Calculated properties

| crystal | space group | method | theoretical bandgap energy [eV] |
|---|---|---|---|
| Mg6SeS5 | No. 12 | HSE06 | 3.5 |